PBEsol run on a 5-atom W cluster on a free monolayer of MoS2, with one top S in 16 missing, lowest form found, unreacted with the surface (remark: the same calculation in r2SCAN+rVV10 missed its lab check; rests on an intact structure that is metastable against reacting with the surface) finished: energy per atom relative to the bulk metal = 2.70 eV, binding energy per atom against free atoms (positive if bound) = 6.44 eV
r2SCAN+rVV10 run on adsorbed molybdenum cluster of 6 atoms on clean monoclinic HfO2(-111), lowest total energy among the structures sampled, no cluster-surface reaction (remark: this method missed its lab check) finished: energy per atom relative to the bulk metal = 2.29 eV, binding energy per atom against free atoms (positive if bound) = 3.70 eV, energy to split into adsorbed clusters of 4 and 2 atoms = 3.25 eV, energy to split into adsorbed clusters of 3 and 3 atoms = 3.64 eV
rev-vdW-DF2 run on Mo4 cluster on a (101)-oriented α-cristobalite SiO2 substrate with an areal density of 4.9 Si-CH3/nm², lowest total energy among the structures sampled, no cluster-surface reaction (remark: the same calculation in r2SCAN+rVV10 missed its lab check; a cluster changed between flat and heaped in this method) finished: energy per atom relative to the bulk metal = 3.59 eV, binding energy per atom against free atoms (positive if bound) = 3.17 eV
r2SCAN+rVV10 run on Mo_4 on hydroxylated α-Al2O3(0001) (15.3 bridging OH nm⁻²), lowest total energy among the structures sampled, no cluster-surface reaction (remark: this method missed its lab check) finished: energy per atom relative to the bulk metal = 3.49 eV, binding energy per atom against free atoms (positive if bound) = 2.50 eV, energy to split into adsorbed clusters of 2 and 2 atoms = 2.04 eV
RPBE run on tungsten cluster (n = 5) on a bare TiN(111) substrate with an titanium-terminated surface, lowest total energy among the structures sampled, no cluster-surface reaction (remark: the same calculation in r2SCAN+rVV10 missed its lab check; the slab's magnetism may be an artefact) finished: energy per atom relative to the bulk metal = 1.36 eV, binding energy per atom against free atoms (positive if bound) = 6.30 eV, energy to split into adsorbed clusters of 3 and 2 atoms = 1.33 eV
r2SCAN+rVV10 run on a 4-atom Au cluster on bare Ge(100), with buckled dimers (p(2×2)), lowest form found, unreacted with the surface (remark: this method missed its lab check; rests on an intact structure that is metastable against reacting with the surface; the flat form isn't level) finished: energy per atom relative to the bulk metal = 0.47 eV, binding energy per atom against free atoms (positive if bound) = 3.34 eV, energy to split into adsorbed clusters of 2 and 2 atoms = 0.47 eV
PBEsol run on 2-atom Cu cluster on F-covered Si(100)-(2×1), each dimer atom bearing one F, most stable isomer identified, with any surface reaction (remark: the same calculation in r2SCAN+rVV10 missed its lab check; an atom lies within the surface; it reacts with the surface, and a lower structure may well be missing) finished: energy per atom relative to the bulk metal = 1.35 eV, binding energy per atom against free atoms (positive if bound) = 2.73 eV
rev-vdW-DF2 run on Co_2/Si0.5Ge0.5(100)-(2×1) with each surface dimer atom capped by one H, most stable isomer identified, with any surface reaction (remark: the same calculation in r2SCAN+rVV10 missed its lab check; it reacts with the surface, and a lower structure may well be missing) finished: energy per atom relative to the bulk metal = 1.26 eV, binding energy per atom against free atoms (positive if bound) = 3.91 eV
r2SCAN+rVV10 run on palladium cluster (n = 4) on a bare WC(0001) substrate with an tungsten-terminated surface, lowest total energy among the structures sampled, no cluster-surface reaction (remark: this method missed its lab check; a larger cell may hold a lower, longer shape; this method wrongly makes the bulk metal magnetic) finished: energy per atom relative to the bulk metal = -0.53 eV
r2SCAN+rVV10 run on adsorbed Pd cluster of size n = 4 on Cu(100), lowest total energy among the structures sampled, no cluster-surface reaction (remark: this method missed its lab check; a larger cell may hold a lower, longer shape; this method wrongly makes the bulk metal magnetic) finished: energy per atom relative to the bulk metal = 0.21 eV
PBEsol run on 4-atom Ru nanocluster on β-Si3N4(10-10) whose surface holds 4.5 NH2 and 4.5 NH per nm², lowest total energy among the structures sampled, no cluster-surface reaction (remark: the same calculation in r2SCAN+rVV10 missed its lab check; may include a change of the surface itself) finished: energy per atom relative to the bulk metal = 3.22 eV, binding energy per atom against free atoms (positive if bound) = 4.54 eV, energy to split into adsorbed clusters of 2 and 2 atoms = 4.94 eV
PBEsol run on a 2-atom W cluster on monolayer 1T-PtSe2, lowest form found, unreacted with the surface (remark: the same calculation in r2SCAN+rVV10 missed its lab check; rests on an intact structure that is metastable against reacting with the surface; the flat form isn't level) finished: energy per atom relative to the bulk metal = 4.92 eV, binding energy per atom against free atoms (positive if bound) = 4.22 eV
rev-vdW-DF2 run on a 2-atom Al cluster on bare InP(110), lowest form found, unreacted with the surface (remark: the same calculation in r2SCAN+rVV10 missed its lab check; the flat form isn't level) finished: energy per atom relative to the bulk metal = 0.80 eV, binding energy per atom against free atoms (positive if bound) = 2.55 eV
PBEsol run on Ta_4 on single-layer WSe2, lowest total energy among the structures sampled, no cluster-surface reaction (remark: the same calculation in r2SCAN+rVV10 missed its lab check) finished: energy per atom relative to the bulk metal = 3.40 eV, binding energy per atom against free atoms (positive if bound) = 5.53 eV